Formula	System	Method	Remark	Result
Ar at the Σ11 (332) symmetric tilt grain boundary about [1-10] in bcc Mo	one solute per 0.93 nm² of boundary area	DFT (PBEsol)	only its sign in r2SCAN was checked against measurements	Δ(2γ_int) per solute atom in the Rice-Wang model, solute at its most stable site on either fracture surface (negative = embrittling) -6.20 eV
indium zinc oxide (amorphous, 1 In per 3 Zn)	O atom (bonded to 2 In and 2 Zn; 3.15 Å from the defect) at an O vacancy (charge +2; the missing O was bonded to 1 In and 3 Zn; nearest metals Zn at 2.3 Å, Zn at 2.3 Å, Zn at 2.5 Å, In at 2.5 Å and Zn at 3.1 Å)	r2SCAN meta-GGA	not checked against measurements; a learned potential made the glass; includes a lasting rearrangement of the glass; without the cell's charged background, about 0.2 eV higher per unit of positive charge; with the core hole its sign may differ	initial-state oxygen 1s core-electron binding energy minus its mean value in the film without defects -0.42 eV; initial-state ΔBE(O 1s) vs. the same atom without the defect -0.26 eV
amorphous SiO2 on amorphous InGaZnO4 (model 2)	Ga atom (bonded to 4 O at 1.75 to 1.94 Å; 3.3 Å from the defect's centre; 4.8 Å into the amorphous InGaZnO4 from the interface) at an O vacancy with added H (charge +3; 2.4 Å into the amorphous InGaZnO4 from the interface) in a stack	PBEsol ΔSCF on HSE06 geometries	atoms' shifts narrowly missed their lab check; one small model of the interface; includes a wider rearrangement of the stack; an unsure alignment; atoms move off their sites; the passivant doesn't stay bonded at the defect	defect-induced shift in the Ga 2p binding energy of the same atom 0.65 eV; contribution of initial-state effects to the gallium 2p XPS shift compared with the same atom without the defect 0.69 eV; final-state component of the Ga 2p CLS vs. the same atom in the defect-free cell -0.04 eV
[Ni(HO<sub>2</sub>)(H<sub>2</sub>O<sub>2</sub>)(O<sub>2</sub>)(H<sub>2</sub>O)<sub>3</sub>] in water	octahedral, quartet, ligand bound by 2 O and 1 OH, protonated at O ×2 and coordinated O; ligand, in any protonation state: peroxide	B3LYP-D4/C-PCM with no outer waters	a ligand is largely a radical, so the oxidation state is only formal	highest harmonic vibrational frequency 3828 cm-1